When Fr2PdCl6 (Fm-3m) is calculated with r²SCAN, the electron-phonon contribution to the band gap temperature coefficient at 300 K (fixed lattice) is -1.34 meV/K, the explicit (electron-phonon) part of the zero-point shift of Eg is -204 meV and the vibrational correction to the static bandgap at 300 K without lattice expansion is -510 meV.

When Ge2SiS6 (Ibam) is calculated with r²SCAN + spin-orbit coupling, the Seebeck coefficient at zero doping and T = 900 K is -430 μV/K.

We ran r²SCAN+rVV10 on 4H-SnSe2 (P63mc) and found that its root-mean-square displacement of Sn along one axis at 298 K is 0.110 Å and its root-mean-square displacement of Se along one axis at 298 K is 0.110 Å.

We ran HSE06 + spin-orbit coupling on mobile holes (h⁺) in La2TeS2 (P-3m1) and found that its maximum PF/τ at 300 K is 7.9 ×10¹⁰ W/(m K² s), its maximum PF/τ at 600 K is 22 ×10¹⁰ W/(m K² s) and its maximum PF/τ at 900 K is 36 ×10¹⁰ W/(m K² s).

We ran r²SCAN on Na3Ca3AlP4 (P63mc) (evaluated at temperature T = 300 K) and found that its third-order force as a percentage of the second-order force for classical thermal displacements is 20, its % of heat-carrying phonon scattering from 4ph processes is 7 and its coherence contribution to lattice thermal conductivity in percent is 20.

We ran r²SCAN + spin-orbit coupling on HfZr2Ni4Sb4 (I-42m) (remark: The undoped crystal's own electrons and holes change the coefficient by 10 μV/K or more up to 10¹⁸ per cm³ at 600 K and up to 10¹⁹ at 900 K, and the second set's often at heavier doping and lower temperature too. Those values, of which some even have their sign reversed, hang on the gap, and on giving electrons and holes the same relaxation time. HSE06 gives these bands a gap of 0.82 eV) and found that its Seebeck coefficient at zero doping and T = 600 K is -93 μV/K and its Seebeck coefficient at zero doping and T = 900 K is -150 μV/K.

We ran r²SCAN on ZnGeAs2 (P-4m2) (evaluated at temperature T = 300 K) and found that its third-order force as a percentage of the second-order force for classical thermal displacements is 16, its % of heat-carrying phonon scattering from 4ph processes is 10 and its coherence contribution to lattice thermal conductivity in percent is 0.00.

We ran r²SCAN on Ca2Ge7O16 (P-4b2) and found that its maximum Pockels coefficient r_max is 0.29 pm/V, its largest product of the cubed refractive index and the Pockels coefficient is 1.77 pm/V and its max. EO figure of merit n³r/εr (εr parallel to the field) is 0.19 pm/V.

When SrGeSe2 (Pmc21) is calculated with r²SCAN+rVV10 and r²SCAN (remark: signs depend on the cell's orientation), the d15 is -13.8 pC/N, the d24 is -7.5 pC/N, the d31 is -1.5 pC/N, the d32 is -1.6 pC/N and the d33 is -1.6 pC/N.

When BaH2SiP4O14 (P-1) (evaluated at temperature T = 300 K) is calculated with r²SCAN, the lattice thermal conductivity (kL) is 2.7 W/m-K, the isotopically pure lattice thermal conductivity is 2.7 W/m-K, the lattice thermal conductivity at a grain size of 100 nm is 2.3 W/m-K, the lattice thermal diffusivity αL is 1.3 mm²/s, the CV/V is 2.03 MJ/(m³ K) and the Cv-weighted anharmonic phonon linewidth as % of frequency is 2.4.

We ran r²SCAN+U on Cs3NiF7 (P4/mbm) and found that its rms displacement of Cs along c at 298 K is 0.140 Å, its rms vibrational amplitude of cesium in a direction perpendicular to c at 298 K is 0.160 Å, its rms displacement of Ni along c at 298 K is 0.105 Å, its rms vibrational amplitude of nickel in a direction perpendicular to c at 298 K is 0.120 Å, its rms displacement of F along c at 298 K is 0.153 Å and its rms vibrational amplitude of fluorine in a direction perpendicular to c at 298 K is 0.171 Å.

We ran r²SCAN + spin-orbit coupling on AgSnSbS4 (Imma) (remark: The undoped crystal's own electrons and holes change the coefficient by 10 μV/K or more up to 10²⁰ per cm³ at 300 K, up to 10²⁰ at 600 K and up to 10²¹ at 900 K, and the second set's often at heavier doping and lower temperature too. Those values, of which some even have their sign reversed, hang on the gap, and on giving electrons and holes the same relaxation time. r2SCAN usually makes a gap too narrow. HSE06 gives these bands a gap of 0.43 eV) and found that its intrinsic carrier density at 300 K is 8.5e+18 per cm³, its intrinsic carrier density at 600 K is 4.1e+19 per cm³ and its intrinsic carrier density at 900 K is 9.9e+19 per cm³.

When full-Heusler Co2MnAl (evaluated at temperature T = 600 K) is calculated with r²SCAN, the median heat-carrier MFP is 23 nm, the median group velocity vg of the heat carriers is 3.6 km s⁻¹ and the thermal-conductivity-weighted median phonon lifetime is 5.9 ps.

When electrons in Rb2Ba3Cu2Sb2S10 (C2/m) is calculated with r²SCAN + spin-orbit coupling, the maximum PF/τ at 300 K is 12 ×10¹⁰ W/(m K² s), the maximum PF/τ at 600 K is 16 ×10¹⁰ W/(m K² s) and the maximum PF/τ at 900 K is 17 ×10¹⁰ W/(m K² s).

When AgCu2SbTe4 (I-42m) is calculated with r²SCAN+rVV10, the formation energy from the elements is 0.0 eV atom⁻¹.

When SrLa2Se4 (I-42d) is calculated with r²SCAN+rVV10, the computed band gap is 2.2 eV.

We ran r²SCAN+rVV10 on InSe3 (P1) and found that its nearest-neighbour spacing d(Se–Se) is 2.39 Å and its shortest In–Se distance is 2.56 Å.

We ran r²SCAN+rVV10 and HSE06 on Cu(IO3)2 (P21/m) and found that its static dielectric constant κ is 11.

When TiSn4O10 (P-1) is calculated with r²SCAN, the highest longitudinal-optic (LO) polar mode frequency is 770 cm^-1.

We ran r²SCAN on Na4Mg3H10 (I4/mmm) (remark: has imaginary modes; without LO-TO splitting) and found that its highest optical phonon frequency at Γ is 1513 cm^-1.

We ran r²SCAN on SrTaAsO6 (P312) (remark: signs depend on the cell's orientation) and found that its piezoelectric tensor component e14 is -0.16 C/m² and its piezoelectric tensor component e22 is 0.22 C/m².

We ran r²SCAN+U + spin-orbit coupling on Li2NiO3 (C2/m) and found that its S (undoped, highest-σ direction, 900 K) is -405 μV/K, its intrinsic Seebeck coefficient along the second most conductive axis at 900 K is -367 μV/K and its S (undoped, third-best conducting axis, 900 K) is -299 μV/K.

We ran r²SCAN on Ca3Ti2O7 (Imm2) and found that its Kurtz–Perry effective second-harmonic generation coefficient dKP is 4.54 pm/V, its max. d_SHG (all polarizations parallel) is 5.89 pm/V and its Miller's delta is 0.082 pm/V.

When AgCoF5 (C2/c) is calculated with r²SCAN+U and HSE06, the frequency of the most intense IR-active phonon is 550 cm^-1, the infrared intensity IIR of the strongest IR-active phonon is 1121 km/mol, the total IR intensity is 2752 km/mol and the highest longitudinal-optic (LO) polar mode frequency is 689 cm^-1.

We ran r²SCAN on SrYO(BO3) (Pnma) and found that its atomic volume is 14 A^3/atom.

We ran r²SCAN on LiP (P21/c) (remark: without LO-TO splitting) and found that its highest optical phonon frequency at Γ is 428 cm^-1.

We ran r²SCAN+rVV10 on Ag2SnSe2S (Cmc21) and found that its Ag-projected mean phonon frequency is 70 cm^-1, its Sn-projected mean phonon frequency is 136 cm^-1, its Se-projected mean phonon frequency is 142 cm^-1 and its S-projected mean phonon frequency is 234 cm^-1.

We ran HSE06 + spin-orbit coupling on mobile holes (h⁺) in HgBeTe2 (Cm) and found that its thermopower S with 1e+18 carriers/cm³ at 600 K is 468 μV/K, its thermopower S with 1e+19 carriers/cm³ at 600 K is 278 μV/K, its thermopower S with 1e+20 carriers/cm³ at 600 K is 132 μV/K and its thermopower S with 1e+21 carriers/cm³ at 600 K is 55 μV/K.

When CaSiP2 (P41212) is calculated with r²SCAN, the Ca-projected mean phonon frequency is 155 cm^-1, the Si-projected mean phonon frequency is 347 cm^-1 and the P-projected mean phonon frequency is 269 cm^-1.

When AgNi2CoF8 (Cmmm) (evaluated at temperature T = 300 K) is calculated with r²SCAN+U, the lattice thermal conductivity (kL) is 4.5 W/m-K, the isotopically pure lattice thermal conductivity is 4.5 W/m-K, the lattice thermal conductivity at a grain size of 100 nm is 3.9 W/m-K, the lattice thermal diffusivity αL is 1.5 mm²/s, the CV/V is 2.97 MJ/(m³ K) and the Cv-weighted anharmonic phonon linewidth as % of frequency is 3.7.

We ran PBEsol+U on Ni2ScSbO6 (R3) and found that its single-crystal elastic constant C15 is -3.6 GPa.

We ran r²SCAN+rVV10 on Ba6Te2Se3S (C2/m) (remark: without LO-TO splitting) and found that its highest optical phonon frequency at Γ is 168 cm^-1.